Calculations on hafnia (HfO₂) (Pca2₁) with PBE (remark: doubtful: it includes the strain energy of another functional's geometry) yield a formation energy per atom of -3.42 eV/atom. Measurements on HfO2 (monoclinic, P21/c) find a formation enthalpy of -1144.7 kJ/mol, or -3.9547 eV/atom (298 K).
Calculations on WC-type niobium mononitride (P6̄m2) with PBEsol (remark: doubtful: it includes the strain energy of another functional's geometry) yield a formation energy per atom of -1.37 eV/atom. Experimentally, NbN (phase not stated) has a formation enthalpy of -59 kcal/mol (298 K).
With rSCAN, we obtain for ε-indium monoselenide (remark: doubtful: it includes the strain energy of another functional's geometry) a formation energy per atom of -0.66 eV/atom. Experiment gives InSe (phase not stated) a formation enthalpy of -118 kJ/mol, or -0.6115 eV/atom (298.15 K).
Calculations on ordered Mg₀.₅Cd₀.₅S₀.₅Te₀.₂₅Se₀.₂₅ (Pm) with PBEsol yield a formation energy per atom of -0.85 eV/atom.
Calculations on ScAlGa₂O₆ (R3) with PBEsol yield a formation energy per atom of -2.64 eV/atom.
With PBEsol, we obtain for a 2D sheet of W₂MoReSeS₇ a formation energy per atom of -0.74 eV/atom.
With PET-MAD-S 1.6 (machine-learned potential), we obtain for a sheet of TaW3S8 (Cm) (1 layer) (remark: doubtful: it includes the strain energy of another functional's geometry) a formation energy per atom of -1.01 eV/atom.
Calculations on Ti₂NbVSi₈ (Pmm2) with RPBE (remark: doubtful: it includes the strain energy of another functional's geometry) yield a formation energy per atom of -0.41 eV/atom.